Simulation summary

| Crystal | Space group | System | Theory | Remark | Interatomic distance of the most elongated W-Si neighbor pair at 17.5% applied shear strain [Å] | Interatomic distance of the most elongated W-Si neighbor pair at 19.2% applied shear strain [Å] | Interatomic distance of the most elongated W-Si neighbor pair at 21% applied shear strain [Å] |
|---|---|---|---|---|---|---|---|
| WSi$_{2}$ | I4/mmm, tetragonal | C11b-type, sheared along [100] on the (011) plane, remaining stresses relaxed to zero | DFT-r2SCAN | past the first instability in r2SCAN | 2.959 | 3.035 | 3.115 |